Calculated properties

CaMg₅AlIn (C2/c) was studied in hybrid DFT (HSE06) (remark: doubtful), where its electronic density of states near the Fermi level (within about 0.4 eV) equals 0.275 states/eV per atom.
Within rVV10, As substituting for Se (site 4 of 5) in Mo4ReS5Se5 (P1) (1 in 10) (remark: doubtful: the cells may differ in a second way, such as a distortion that only some of them made, so their differences needn't come from the stated change) is found to have an electronic density of states near the Fermi level (within about 0.4 eV) of 0.144 states/eV per atom, a spin polarization near the Fermi level of 10.98 %, a total spin magnetic moment of the cell of 0.826 Bohr magnetons and a maximum spin magnetic moment on a single atom of 0.276 Bohr magnetons.
Within r2SCAN+rVV10, Ga_Sn (next to 3 In, 4 Ni and 2 Rh) in RhNi₅In₃Sn₃ (Pmm2) (sublattice concentration 1/6) is found to have an electronic density of states near the Fermi level (within about 0.4 eV) of 0.449 states/eV per atom.
Within DFT (r2SCAN), AgSn (P6₃/mmc) is found to have an electronic density of states near the Fermi level (within about 0.4 eV) of 0.348 states/eV per atom.
P_C (next to 6 Zr) in YZr₃C₂S₂ (P3m1) (sublattice concentration 1/8) was studied in N12, where its electronic density of states near the Fermi level (within about 0.4 eV) equals 0.306 states/eV per atom.
Within hybrid DFT (HSE06), Zn_Au in LaAuCuGa₂ (Cmme) (sublattice concentration 1/6) is found to have an electronic density of states near the Fermi level (within about 0.4 eV) of 0.428 states/eV per atom.
Within hybrid DFT (HSE06), Zr₂Ti₅N₇ (R3̄m) is found to have an electronic density of states near the Fermi level (within about 0.4 eV) of 0.316 states/eV per atom.
Within DFT (PBEsol), As substituting for Co in PtCoO2 (R-3m) (1 in 7) is found to have an electronic density of states near the Fermi level (within about 0.4 eV) of 0.459 states/eV per atom.